At the PBEsol level, NbMoPt4Si6 in Pm shows a lattice parameter a of 5.469 angstrom, a b-axis lattice constant of 3.530 angstrom, a c lattice constant of 9.193 angstrom, a mass density of 10.64 g cm⁻³, a mean NN distance of 2.443 angstrom and a conventional-cell β of 90.14 deg.

According to PBEsol, CdMnTe2 in Cm (+1.5% (001) biaxial strain) has a lattice parameter a of 7.815 angstrom, a b-axis lattice constant of 4.581 angstrom, a c lattice constant of 7.653 angstrom, a mass density of 5.447 g cm⁻³, a mean NN distance of 2.716 angstrom and a distance from cadmium to the closest atom in its first coordination shell of 2.806 angstrom.

In the lab, unstrained PbTiO3 (macedonite, tetragonal perovskite, P4mm) shows a density of 7.82 g/cm³. In the lab, unstrained PbTiO3 (tetragonal perovskite, P4mm) shows a = 3.902, c = 4.156 Å (single crystal, 298 K, neutron diffraction). At the PBEsol level, tetragonal PbTiO3 in P4mm (-0.8% biaxial strain in the (001) plane) shows a lattice parameter a of 3.844 angstrom, a c lattice constant of 4.307 angstrom, a mass density of 7.908 g cm⁻³, a mean NN distance of 1.990 angstrom, a distance from titanium to the closest atom in its first coordination shell of 1.766 angstrom and a d_max from Ti to its first coordination shell of 1.962 angstrom.

In experiments on TiSe2 (P-3m1), a = 3.54, c = 6.007 Å (hexagonal) and the density is 5.26 g/cm³ (hexagonal). According to PBE+D3(BJ), 1T-TiSe2 has a lattice parameter a of 3.481 angstrom, a c lattice constant of 5.857 angstrom, a mass density of 5.559 g cm⁻³, a mean NN distance of 2.541 angstrom, a distance from selenium to the closest atom in its first coordination shell of 2.541 angstrom and a d_max from Se to its first coordination shell of 2.541 angstrom.

According to PBEsol, brannerite-type CuV2O6 in C2/m (remark: doubtful) has a lattice parameter a of 9.169 angstrom, a b-axis lattice constant of 3.528 angstrom, a c lattice constant of 6.312 angstrom, a mass density of 4.593 g cm⁻³, a mean NN distance of 1.739 angstrom and a conventional-cell β of 112.2 deg.

At the PBEsol level, AgTlSe2 in P3m1 shows a lattice parameter a of 4.342 angstrom, a c lattice constant of 6.980 angstrom, a mass density of 6.850 g cm⁻³, a mean NN distance of 2.604 angstrom and a shortest interatomic distance involving Ag of 2.556 angstrom.

In experiments on Cs2LiLaCl6 (Fm-3m), a = 10.724 Å (elpasolite (cubic K2NaAlF6 type), powder X-ray diffraction). In experiments on Cs2LiLaCl6 (elpasolite, Fm-3m), the density is 3.3 g/cm³ (single crystal, Ce-doped). At the PBEsol level, elpasolite Cs2LiLaCl6 shows a lattice parameter a of 10.59 angstrom, a mass density of 3.493 g cm⁻³, a mean NN distance of 2.810 angstrom, a distance from lanthanum to the closest atom in its first coordination shell of 2.741 angstrom and a d_max from La to its first coordination shell of 2.741 angstrom.

At the PBE level, ordered Sr0.5Ca0.5Zr0.5Ti0.5O3 in F-43m shows a lattice parameter a of 8.066 angstrom, a mass density of 4.591 g cm⁻³ and a mean NN distance of 2.149 angstrom.